DFT results

OsHf6Sb2 (space group No. 189) was studied in DFT (PBEsol), where its energy of formation equals -0.51 eV per atom.

Ti3CO (space group No. 15) was studied in DFT (r2SCAN), where its energy of formation equals -1.57 eV per atom.

W2Ta2O11 (space group No. 166) was studied in r2SCAN+D4, where its energy of formation equals -2.67 eV per atom.

Within DFT (r2SCAN), Ti5N6 (space group No. 12) is found to have an energy of formation of -1.79 eV per atom.